Simulation summary

According to DFT-r2SCAN, GaAs (F-43m) (in uniaxial strain normal to (111), lateral lattice held) has a length of the most stretched Ga–As bond at 0% tensile strain of 2.455 Å, a length of the most stretched Ga–As bond at 1.2% tensile strain of 2.475 Å, a length of the most stretched Ga–As bond at 3% tensile strain of 2.507 Å, a length of the most stretched Ga–As bond at 6% tensile strain of 2.568 Å, a length of the most stretched Ga–As bond at 9% tensile strain of 2.637 Å and a length of the most stretched Ga–As bond at 12% tensile strain of 2.723 Å.